compound, case, functional, remark, result
amorphous Si3N4 with 4.3 NH2 and 4.3 NH per nm², "(1,3-cyclohexadiene)(p-cymene)ruthenium adsorbed on a full inhibitor layer of acetic acid (bound by AcOH + NH2* → C2H3O2* + NH3; 4.3 per nm²), less one molecule per cell,, 1.16 nm² cell, gas at 10 Pa", transition-state theory on rev-vdW-DF2//r²SCAN+rVV10, not checked against measurements; one patch of a glass that a learned potential made; the slab has a lower form; with estimated vibrations, "log10 of the equilibrium fractional coverage by the intact molecule, ignoring reactions (250 °C) -7.5"
reaction Ru(C6H6)(chd)* → Ru(cyclo[CH2CHCHCHCHCH])(C6H6)* + H* on Ru(0001) precovered with 1.3 chd per nm², "1.59 nm² cell, chd: 1,3-cyclohexadiene", harmonic transition-state theory on optB88-vdW//rev-vdW-DF2, "the same calculation in rev-vdW-DF2 missed its lab check on clean surfaces' barriers; the search may have missed a lower arrangement of the layer; any barrier to entering the layer is left out; may be too fast, as any rise to the separated fragments isn't counted", "log10 of the reaction probability per collision from the gas (300 °C, if the layer doesn't block it) -0.5"
NH3-assisted Ga-As hydrolysis step in aqueous etching of GaAs (modeled by the Ga(OH)2(H2O)-AsH2 cluster), "extra explicit H2O: 3, etchant: 1 mol/L, reaction type: hydrolysis", PBE0-D3(BJ)/SMD//B3LYP-D4, "this method missed its lab check; the metal has fewer neighbors than in many solids, so may react far more easily than its film; the metal may hold too few waters; ωB97M-V's barriers on metals are below measured ones", "Gibbs energy barrier at 25 °C (largest rise from the reactants or any minimum reached first, even off the path) 84.8 kJ/mol; log10 of the Eyring rate per bond in s⁻¹ (25 °C, 1 mol/L of etchant) -2.1"
anatase TiO2, "sodium interstitial, in the lowest-lying minimum on its diffusion path", r²SCAN, not checked against measurements, "lowest principal value of the elastic dipole (positive if it expands the crystal) (charge +1, Fermi level at the valence band top) 5.5 eV; middle principal value of the elastic dipole (positive if it expands the crystal) (charge +1, Fermi level at the valence band top) 7.1 eV; highest principal value of the elastic dipole (positive if it expands the crystal) (charge +1, Fermi level at the valence band top) 17.4 eV"
one added water molecule (whole or as two hydroxyls) in amorphous InGaZnO4 (cooled at 3 K/ps), "at a site beside a void where it rests at charge 0 as two hydroxyls, with O bonded to Ga at 1.92 Å, Zn at 1.96 Å, and O bonded to Ga at 1.92 Å, Zn at 2.06 Å, In at 2.28 Å", r²SCAN, "a learned potential made the glass; not checked against measurements, and a related check on crystals missed; one site in one model", energy as two hydroxyls less that as the whole molecule -0.67 eV
OH-terminated α-quartz SiO2(0001) with 9.7 geminal OH groups per nm², "ordered monolayer of the aminosilane C15H35NOSi (O-H* + R-SiMe2(NMe2) → O-SiMe2R* + HNMe2, R = 11-hydroxyundecyl), molecules packed at 1.95 per nm², 2 to a cell", optB88-vdW on rev-vdW-DF2 geometries, this kind of calculation missed its lab check; such changes were mostly too negative, "change in work function on coating (the step in the vacuum level, with no band bending) -0.68 eV"
cation-codoped polar orthorhombic ZrO2 containing Gd (3.12% of cation sites) and Ta (3.12% of cation sites), "σ = 0, single SQS configuration, Zr30GdTaO64", HSE, not checked against measurements, lattice constant a 5.276 Å; lattice constant b 5.065 Å; lattice constant c 5.091 Å
clean W(110), "reaction HfCp(OMe)3 → Hf(C5H5)(OMe)2* + OMe* (HfCp(OMe)3 = (cyclopentadienyl)trimethoxohafnium) at a full inhibitor layer of (dimethylamino)trimethylsilane (bound by SiMe3(NMe2) → SiC5H14N* + ½ H2; 2.0 per nm²), 1.48 nm² slab cell, gas phase at 10 Pa", transition-state theory on rev-vdW-DF2//r²SCAN+rVV10, "not checked against measurements; from a constrained structure, not a true saddle; its electronic state is in doubt; the inhibitors move aside, over an unknown barrier; with estimated vibrations", log10 of the rate constant of the reaction from the adsorbed state in s⁻¹ (250 °C) -11.3
gaseous SiHMe2Cl, name: chlorodimethylsilane, ωB97X-D3(BJ), -, Cl-Si-H angle 106 degrees
interstitial Sn in amorphous AlN, "charge state 0, averaged over the lowest-energy site in each cell", DD-PBE0 on r²SCAN geometries, not checked against measurements; a learned potential made the glass; the glass settled further in some cells, solution energy (against a free Sn atom) -0.52 eV
CH3NH2 adsorbed on Mo(321), -, detailed balance with unit sticking on optB88-vdW//rev-vdW-DF2, the same calculation in rev-vdW-DF2 missed its lab check on binding energies, log10 of the desorption rate constant in s⁻¹ (200 °C) 2.3; log10 of the desorption rate constant in s⁻¹ (300 °C) 4.7; log10 of the desorption rate constant in s⁻¹ (400 °C) 6.3
organosilicate glass (SiCOH) with 25% of the bridging O atoms replaced by CH2 (Si32C16O48H32 supercell), "one CO molecule, most stable site in a single supercell, center 2.88 Å from the nearest unperturbed host atom, shortest guest–host distance d(O–H) = 2.58 Å, static", r²SCAN+rVV10, the glass is a bond-switching model, Bader charge of the molecule -0.01 e; bond length in the molecule 1.136 Å; largest displacement of an atom of the glass 0.12 Å; strain energy of the glass 0.01 eV